Relaxed structures from a DFT study of interstitial C at the 30° Shockley partial in Ge (Fd-3m)

They can include metastable forms and reference structures, such as a clean host or a free molecule. Learned potentials proposed many of the starting structures, and made any amorphous part.

The defect in the dipole's cell (CGe576, charge -1, net moment 1 μB), relaxed in r2SCAN:
577
Lattice="21.4749 -19.7064 0.976 20.3655 19.7064 -0.8394 0 0 16.0607" pbc="T T T"
Ge 12.508 9.431 -0.367
Ge 28.774 10.241 -0.256
Ge 14.833 10.288 -0.274
Ge 14.839 12.781 -0.305
Ge 17.226 6.148 -0.177
Ge 26.502 6.957 -0.156
Ge 19.52 9.427 -0.168
Ge 26.472 9.408 -0.178
Ge 17.196 13.545 -0.174
Ge 17.284 3.69 -0.094
Ge 24.255 3.682 -0.05
Ge 24.195 6.138 -0.117
Ge 19.547 6.966 -0.136
Ge 21.843 10.236 -0.147
Ge 21.844 12.696 -0.129
Ge 24.162 13.511 -0.141
Ge 17.241 16.009 -0.115
Ge 24.196 15.969 -0.082
Ge 19.597 16.82 -0.055
Ge 21.95 2.864 -0.038
Ge 19.757 -0.41 0.09
Ge 26.7 -0.416 0.118
Ge 15.202 0.407 0.079
Ge 22.06 0.408 0.073
Ge 28.978 0.431 0.083
Ge 17.584 -3.683 0.226
Ge 19.887 -2.865 0.195
Ge 12.936 -0.428 0.162
Ge 12.965 -2.899 0.296
Ge 26.875 -2.871 0.268
Ge 31.612 -3.635 0.385
Ge 10.742 -6.303 0.478
Ge 31.637 -6.115 0.483
Ge 10.735 -3.896 0.469
Ge 33.959 -2.804 0.499
Ge 8.406 -7.031 0.598
Ge 6.136 -2.899 0.707
Ge 6.214 -0.413 0.882
Ge 3.966 0.428 0.979
Ge 41.318 -0.419 1.122
Ge 39.048 0.445 1.17
Ge 4.243 2.887 1.212
Ge 6.609 3.686 1.288
Ge 6.651 6.154 1.371
Ge 34.57 3.789 1.57
Ge 34.587 6.227 1.584
Ge 8.999 6.941 1.575
Ge 11.342 10.279 1.612
Ge 13.712 6.139 1.733
Ge 16.017 9.445 1.747
Ge 29.932 9.474 1.747
Ge 9.6 -0.654 1.809
Ge 11.437 2.81 1.756
Ge 32.242 3.076 1.842
Ge 13.758 3.673 1.83
Ge 16.037 6.975 1.801
Ge 29.942 7.045 1.759
Ge 25.315 10.224 1.839
Ge 18.349 10.252 1.829
Ge 18.355 12.715 1.841
C 33.987 0.259 1.888
Ge 18.466 2.868 1.941
Ge 27.711 3.704 1.929
Ge 20.716 6.145 1.886
Ge 27.662 6.159 1.857
Ge 23.032 6.956 1.89
Ge 23 9.412 1.863
Ge 25.306 12.676 1.852
Ge 20.688 13.523 1.881
Ge 20.733 15.983 1.947
Ge 23.064 16.804 1.947
Ge 25.418 2.868 1.971
Ge 20.779 3.687 1.957
Ge 16.295 -0.413 2.139
Ge 23.224 -0.416 2.096
Ge 30.161 -0.391 2.095
Ge 11.75 0.383 2.142
Ge 18.597 0.413 2.098
Ge 25.51 0.411 2.086
Ge 18.788 -16.789 2.218
Ge 21.108 -15.973 2.191
Ge 21.06 -3.686 2.215
Ge 16.419 -2.868 2.232
Ge 23.37 -2.871 2.218
Ge 21.148 -13.514 2.264
Ge 16.529 -12.666 2.333
Ge 23.472 -12.701 2.274
Ge 23.482 -10.24 2.302
Ge 18.835 -9.407 2.307
Ge 25.81 -9.43 2.343
Ge 18.806 -6.955 2.29
Ge 25.795 -6.965 2.319
Ge 21.118 -6.141 2.274
Ge 14.126 -3.702 2.303
Ge 28.088 -3.678 2.306
Ge 16.523 -10.22 2.356
Ge 14.168 -6.154 2.365
Ge 28.124 -6.146 2.389
Ge 9.576 -3.013 2.445
Ge 30.42 -2.833 2.364
Ge 30.49 -10.278 2.498
Ge 11.885 -9.434 2.506
Ge 11.874 -7.002 2.509
Ge 32.824 -6.938 2.524
Ge 7.251 -6.225 2.628
Ge 35.156 -3.547 2.631
Ge 32.254 0.748 2.601
Ge 35.145 -6.058 2.653
Ge 7.27 -3.784 2.663
Ge 7.573 0.369 2.815
Ge 37.546 -2.845 2.856
Ge 2.854 -0.432 2.976
Ge 37.723 -0.372 3.05
Ge 0.586 0.423 3.03
Ge 35.431 0.538 3.166
Ge 7.801 2.818 3.279
Ge 35.696 2.972 3.545
Ge 10.176 6.077 3.619
Ge 33.435 7.022 3.622
Ge 12.509 9.424 3.646
Ge 10.173 3.581 3.688
Ge 12.51 6.94 3.71
Ge 14.838 10.268 3.729
Ge 14.844 12.748 3.702
Ge 31.101 3.923 3.829
Ge 17.217 6.152 3.833
Ge 31.092 6.322 3.773
Ge 19.515 9.431 3.848
Ge 26.476 9.418 3.845
Ge 28.784 10.243 3.786
Ge 17.186 13.548 3.837
Ge 14.955 2.858 3.884
Ge 28.883 2.89 3.932
Ge 17.276 3.689 3.921
Ge 24.201 6.141 3.905
Ge 19.541 6.968 3.881
Ge 26.508 6.967 3.872
Ge 21.839 10.241 3.87
Ge 21.842 12.703 3.887
Ge 24.166 13.514 3.875
Ge 17.223 16.014 3.901
Ge 24.207 15.974 3.934
Ge 21.956 2.867 3.982
Ge 24.261 3.685 3.974
Ge 19.571 16.822 3.956
Ge 19.788 -0.409 4.107
Ge 26.66 -0.412 4.111
Ge 15.082 0.406 4.128
Ge 22.082 0.412 4.099
Ge 28.936 0.412 4.063
Ge 22.236 -16.811 4.184
Ge 24.57 -15.985 4.204
Ge 17.589 -3.689 4.241
Ge 24.556 -3.693 4.243
Ge 19.891 -2.864 4.211
Ge 12.774 -0.452 4.24
Ge 17.645 -15.949 4.254
Ge 17.674 -13.497 4.319
Ge 24.624 -13.524 4.283
Ge 19.99 -12.687 4.28
Ge 26.961 -12.715 4.343
Ge 19.993 -10.231 4.309
Ge 22.312 -9.419 4.306
Ge 22.288 -6.962 4.288
Ge 24.609 -6.152 4.31
Ge 17.645 -6.141 4.299
Ge 12.968 -2.899 4.32
Ge 26.872 -2.866 4.276
Ge 26.983 -10.246 4.364
Ge 15.364 -9.411 4.375
Ge 15.34 -6.963 4.359
Ge 29.325 -6.951 4.423
Ge 31.674 -3.599 4.433
Ge 13.066 -10.254 4.471
Ge 29.321 -9.434 4.477
Ge 10.694 -6.167 4.514
Ge 31.661 -6.094 4.504
Ge 10.679 -3.706 4.507
Ge 8.4 -7.018 4.63
Ge 6.174 -2.934 4.717
Ge 34.06 -2.818 4.723
Ge 6.386 -0.465 4.839
Ge 4.079 0.401 4.959
Ge 41.184 -0.41 5.104
Ge 38.891 0.433 5.136
Ge 32.281 0.68 5.11
Ge 34.436 -0.399 5.187
Ge 4.251 2.871 5.217
Ge 6.613 3.673 5.282
Ge 6.653 6.143 5.374
Ge 34.588 3.811 5.587
Ge 34.591 6.239 5.616
Ge 8.999 6.931 5.584
Ge 11.338 10.262 5.626
Ge 32.295 3.027 5.743
Ge 11.407 2.792 5.785
Ge 13.701 6.127 5.752
Ge 16.03 6.966 5.817
Ge 29.967 7.012 5.831
Ge 16.013 9.436 5.763
Ge 29.944 9.45 5.793
Ge 18.342 10.257 5.845
Ge 13.74 3.655 5.85
Ge 27.73 3.694 5.942
Ge 20.716 6.144 5.9
Ge 27.674 6.149 5.878
Ge 23.031 6.955 5.906
Ge 22.997 9.41 5.878
Ge 25.31 10.221 5.859
Ge 18.344 12.726 5.859
Ge 25.3 12.671 5.874
Ge 20.679 13.533 5.895
Ge 30.244 -0.369 6.023
Ge 18.467 2.87 5.954
Ge 25.433 2.864 5.993
Ge 20.78 3.687 5.973
Ge 20.719 15.996 5.96
Ge 23.054 16.811 5.956
Ge 16.326 -0.417 6.112
Ge 23.243 -0.414 6.131
Ge 18.615 0.415 6.09
Ge 25.542 0.407 6.124
Ge 18.754 -16.811 6.232
Ge 21.079 -15.983 6.204
Ge 21.062 -3.685 6.23
Ge 16.422 -2.872 6.241
Ge 23.373 -2.871 6.232
Ge 21.131 -13.523 6.278
Ge 16.533 -12.67 6.348
Ge 23.456 -12.704 6.289
Ge 23.475 -10.242 6.316
Ge 18.835 -9.41 6.324
Ge 18.807 -6.957 6.309
Ge 25.795 -6.965 6.332
Ge 21.119 -6.142 6.29
Ge 14.13 -3.71 6.325
Ge 28.088 -3.671 6.313
Ge 11.581 0.358 6.263
Ge 16.525 -10.223 6.371
Ge 25.805 -9.431 6.359
Ge 14.172 -6.164 6.373
Ge 28.125 -6.143 6.4
Ge 30.416 -2.821 6.369
Ge 30.487 -10.292 6.511
Ge 11.899 -9.471 6.49
Ge 11.883 -7.031 6.471
Ge 32.825 -6.963 6.547
Ge 9.543 -2.999 6.594
Ge 7.242 -6.231 6.66
Ge 35.177 -6.183 6.697
Ge 7.248 -3.793 6.715
Ge 35.215 -3.733 6.714
Ge 37.56 -2.871 6.903
Ge 2.825 -0.417 6.938
Ge 7.404 0.41 6.922
Ge 0.507 0.416 7.011
Ge 37.771 -0.399 7.149
Ge 35.492 0.406 7.232
Ge 9.537 -0.647 7.262
Ge 7.767 2.843 7.307
Ge 35.683 2.862 7.526
Ge 10.165 6.079 7.637
Ge 10.155 3.587 7.708
Ge 12.503 6.935 7.728
Ge 33.447 6.998 7.665
Ge 12.505 9.416 7.664
Ge 31.158 6.138 7.796
Ge 17.221 6.154 7.848
Ge 14.845 10.232 7.764
Ge 28.779 10.232 7.808
Ge 14.856 12.697 7.755
Ge 14.967 2.857 7.896
Ge 28.906 2.875 7.95
Ge 17.28 3.695 7.934
Ge 31.207 3.67 7.859
Ge 24.198 6.135 7.92
Ge 19.543 6.969 7.893
Ge 26.508 6.952 7.887
Ge 19.514 9.43 7.86
Ge 26.473 9.404 7.86
Ge 21.837 10.24 7.881
Ge 21.837 12.699 7.895
Ge 17.185 13.544 7.873
Ge 24.156 13.513 7.887
Ge 17.224 16.015 7.949
Ge 24.19 15.971 7.943
Ge 21.956 2.863 7.998
Ge 24.264 3.68 7.99
Ge 19.574 16.822 7.992
Ge 19.762 -0.41 8.13
Ge 26.784 -0.416 8.114
Ge 15.199 0.408 8.113
Ge 22.069 0.407 8.12
Ge 29.098 0.424 8.066
Ge 22.211 -16.821 8.196
Ge 24.556 -16 8.207
Ge 19.886 -2.866 8.227
Ge 12.935 -0.427 8.195
Ge 17.616 -15.981 8.27
Ge 17.662 -13.522 8.337
Ge 24.613 -13.538 8.289
Ge 19.978 -12.702 8.298
Ge 19.989 -10.243 8.325
Ge 22.308 -9.425 8.322
Ge 22.29 -6.966 8.302
Ge 24.61 -6.152 8.323
Ge 17.635 -6.144 8.316
Ge 17.583 -3.688 8.258
Ge 24.558 -3.692 8.255
Ge 12.964 -2.898 8.328
Ge 26.878 -2.875 8.288
Ge 26.954 -12.737 8.351
Ge 26.973 -10.267 8.375
Ge 15.359 -9.425 8.394
Ge 15.329 -6.974 8.378
Ge 29.308 -6.979 8.433
Ge 31.641 -3.645 8.424
Ge 13.053 -10.256 8.5
Ge 29.307 -9.457 8.488
Ge 10.741 -6.302 8.513
Ge 31.635 -6.127 8.514
Ge 10.734 -3.895 8.502
Ge 8.408 -7.037 8.646
Ge 34.002 -2.864 8.644
Ge 6.13 -2.896 8.733
Ge 6.205 -0.411 8.889
Ge 3.953 0.428 8.978
Ge 41.179 -0.408 9.176
Ge 4.231 2.883 9.234
Ge 34.692 -0.592 9.289
Ge 38.855 0.435 9.25
Ge 6.599 3.68 9.312
Ge 6.642 6.145 9.397
Ge 34.617 3.671 9.63
Ge 34.609 6.137 9.639
Ge 8.99 6.927 9.603
Ge 11.328 10.251 9.641
Ge 9.595 -0.65 9.828
Ge 11.435 2.81 9.786
Ge 13.71 6.136 9.765
Ge 16.039 6.96 9.839
Ge 29.991 6.954 9.811
Ge 16.024 9.421 9.791
Ge 29.956 9.409 9.789
Ge 32.351 2.815 9.877
Ge 13.755 3.672 9.861
Ge 20.713 6.144 9.915
Ge 27.683 6.137 9.889
Ge 23.028 6.957 9.919
Ge 22.996 9.413 9.891
Ge 18.349 10.246 9.862
Ge 25.31 10.225 9.869
Ge 18.36 12.709 9.873
Ge 25.303 12.677 9.879
Ge 20.69 13.521 9.91
Ge 18.462 2.871 9.971
Ge 25.446 2.856 10.002
Ge 20.777 3.686 9.986
Ge 27.746 3.681 9.96
Ge 20.741 15.979 9.973
Ge 23.067 16.805 9.974
Ge 23.28 -0.416 10.124
Ge 30.247 -0.429 10.11
Ge 18.593 0.415 10.13
Ge 25.594 0.4 10.11
Ge 32.557 0.353 10.077
Ge 21.066 -15.989 10.225
Ge 21.064 -3.688 10.242
Ge 23.377 -2.873 10.245
Ge 16.292 -0.415 10.172
Ge 11.745 0.384 10.172
Ge 18.731 -16.802 10.268
Ge 21.126 -13.528 10.297
Ge 23.454 -12.715 10.302
Ge 23.47 -10.253 10.331
Ge 18.831 -9.42 10.337
Ge 18.806 -6.964 10.319
Ge 25.782 -6.982 10.345
Ge 21.119 -6.145 10.302
Ge 14.125 -3.708 10.333
Ge 28.063 -3.707 10.325
Ge 16.418 -2.871 10.263
Ge 16.529 -12.697 10.371
Ge 16.52 -10.243 10.387
Ge 25.797 -9.445 10.371
Ge 14.167 -6.162 10.393
Ge 28.107 -6.171 10.412
Ge 30.381 -2.88 10.375
Ge 30.477 -10.298 10.527
Ge 11.892 -9.456 10.525
Ge 11.875 -7.018 10.534
Ge 9.572 -3.006 10.472
Ge 32.808 -6.978 10.56
Ge 7.246 -6.216 10.659
Ge 35.159 -6.197 10.721
Ge 7.266 -3.777 10.69
Ge 35.146 -3.742 10.663
Ge 7.566 0.373 10.829
Ge 37.487 -2.866 10.927
Ge 2.865 -0.43 10.975
Ge 0.6 0.422 11.019
Ge 37.681 -0.397 11.292
Ge 7.798 2.819 11.303
Ge 10.172 6.075 11.649
Ge 33.441 6.994 11.645
Ge 35.716 2.988 11.699
Ge 10.17 3.579 11.717
Ge 12.507 6.935 11.743
Ge 12.506 9.418 11.68
Ge 31.15 6.14 11.813
Ge 14.847 10.231 11.783
Ge 28.786 10.235 11.797
Ge 14.867 12.695 11.757
Ge 14.952 2.857 11.915
Ge 31.201 3.679 11.88
Ge 17.216 6.148 11.872
Ge 24.203 6.137 11.928
Ge 19.54 6.964 11.911
Ge 26.512 6.958 11.892
Ge 19.517 9.425 11.878
Ge 26.477 9.412 11.868
Ge 21.839 10.239 11.898
Ge 21.847 12.7 11.913
Ge 17.198 13.535 11.874
Ge 24.169 13.515 11.902
Ge 17.239 16.004 11.925
Ge 21.96 2.864 12.005
Ge 28.908 2.858 11.974
Ge 17.274 3.686 11.955
Ge 24.266 3.68 11.994
Ge 24.215 15.975 11.958
Ge 19.599 16.811 11.989
Ge 19.8 -0.41 12.128
Ge 26.756 -0.421 12.15
Ge 22.101 0.408 12.115
Ge 29.064 0.403 12.107
Ge 22.229 -16.814 12.209
Ge 24.563 -15.989 12.228
Ge 19.893 -2.866 12.239
Ge 15.076 0.405 12.157
Ge 17.657 -15.936 12.329
Ge 24.617 -13.531 12.309
Ge 19.995 -12.681 12.32
Ge 19.995 -10.228 12.343
Ge 22.313 -9.418 12.336
Ge 22.289 -6.961 12.318
Ge 24.609 -6.154 12.339
Ge 17.644 -6.147 12.327
Ge 17.59 -3.692 12.27
Ge 24.555 -3.694 12.272
Ge 12.965 -2.899 12.348
Ge 26.873 -2.88 12.303
Ge 12.767 -0.452 12.27
Ge 33.481 -0.365 12.283
Ge 35.689 0.626 12.348
Ge 17.683 -13.49 12.369
Ge 26.953 -12.728 12.371
Ge 26.968 -10.264 12.393
Ge 15.361 -9.424 12.404
Ge 15.338 -6.973 12.387
Ge 31.583 -3.684 12.439
Ge 13.063 -10.276 12.491
Ge 29.302 -9.462 12.506
Ge 29.289 -6.991 12.45
Ge 10.691 -6.167 12.533
Ge 31.612 -6.152 12.531
Ge 10.676 -3.705 12.531
Ge 8.4 -7.022 12.648
Ge 33.899 -2.812 12.552
Ge 6.176 -2.926 12.743
Ge 6.398 -0.459 12.857
Ge 4.096 0.406 12.968
Ge 41.356 -0.435 13.149
Ge 39.116 0.407 13.18
Ge 4.256 2.875 13.24
Ge 6.617 3.676 13.31
Ge 6.656 6.146 13.404
Ge 9.001 6.936 13.615
Ge 34.58 3.888 13.685
Ge 34.57 6.298 13.674
Ge 11.341 10.273 13.657
Ge 11.405 2.792 13.816
Ge 13.7 6.127 13.786
Ge 29.971 6.988 13.806
Ge 16.017 9.429 13.814
Ge 29.946 9.432 13.789
Ge 32.346 2.914 13.924
Ge 13.739 3.655 13.882
Ge 20.716 6.142 13.927
Ge 27.674 6.142 13.898
Ge 16.031 6.961 13.862
Ge 23.031 6.955 13.929
Ge 22.998 9.41 13.904
Ge 18.348 10.247 13.878
Ge 25.311 10.221 13.882
Ge 18.36 12.713 13.887
Ge 25.301 12.672 13.9
Ge 20.693 13.522 13.928
Ge 18.468 2.867 13.982
Ge 25.428 2.86 14.014
Ge 20.78 3.685 13.997
Ge 27.723 3.686 13.963
Ge 20.744 15.982 13.987
Ge 23.076 16.81 13.986
Ge 16.326 -0.418 14.136
Ge 23.254 -0.415 14.147
Ge 18.616 0.412 14.11
Ge 25.558 0.403 14.133
Ge 21.108 -15.971 14.241
Ge 30.17 -0.396 14.196
Ge 18.805 -16.819 14.279
Ge 21.148 -13.513 14.312
Ge 23.468 -12.699 14.321
Ge 23.476 -10.24 14.348
Ge 18.808 -6.951 14.34
Ge 21.121 -6.139 14.321
Ge 21.064 -3.683 14.261
Ge 28.059 -3.696 14.346
Ge 16.421 -2.873 14.268
Ge 23.377 -2.871 14.263
Ge 11.576 0.358 14.295
Ge 32.437 0.465 14.338
Ge 16.532 -12.655 14.391
Ge 16.526 -10.212 14.406
Ge 18.838 -9.402 14.356
Ge 25.803 -9.435 14.39
Ge 25.784 -6.973 14.365
Ge 14.171 -6.164 14.399
Ge 28.109 -6.161 14.432
Ge 14.129 -3.711 14.352
Ge 30.374 -2.852 14.397
Ge 30.488 -10.285 14.541
Ge 11.893 -9.464 14.502
Ge 11.879 -7.026 14.489
Ge 32.821 -6.948 14.568
Ge 35.176 -3.606 14.609
Ge 9.543 -2.998 14.623
Ge 7.242 -6.225 14.678
Ge 35.163 -6.101 14.671
Ge 7.248 -3.788 14.74
Ge 37.572 -2.849 14.907
Ge 35.891 0.647 14.871
Ge 2.913 -0.423 14.973
Ge 0.633 0.419 15.041
Ge 7.396 0.412 14.959
Ge 38.013 -0.413 15.18
Ge 9.532 -0.646 15.3
Ge 7.767 2.845 15.338
Ge 35.759 2.993 15.594
Ge 10.156 3.592 15.74
Ge 10.168 6.086 15.669
Ge 33.41 7.074 15.693
Ge 31.115 6.225 15.821
Ge 12.506 6.945 15.76
Ge 14.968 2.855 15.926
Ge 31.131 3.784 15.866
Ge 28.869 2.889 15.987
Ge 34.024 -0.35 16.116
Ge 22.251 -16.813 16.224
Ge 24.584 -15.99 16.24
Ge 17.687 -15.913 16.303
Ge 24.629 -13.528 16.321
Ge 20.009 -12.669 16.33
Ge 22.293 -6.956 16.336
Ge 17.636 -6.137 16.346
Ge 24.557 -3.69 16.293
Ge 17.699 -13.471 16.371
Ge 26.967 -12.728 16.384
Ge 26.98 -10.258 16.407
Ge 20.004 -10.218 16.357
Ge 15.357 -9.407 16.424
Ge 22.32 -9.411 16.354
Ge 15.33 -6.961 16.407
Ge 24.612 -6.147 16.358
Ge 13.038 -10.201 16.529
Ge 29.314 -9.446 16.521
Ge 29.308 -6.968 16.465
